Rb2TlGaCl6 [P4/mmm] by PET-OMat-S (machine-learned potential) (remark: without LO-TO splitting) -> highest optical phonon frequency at Γ 268 cm^-1
C8H9NSe [P-1] by rVV10 -> calculated E_gap 1.89 eV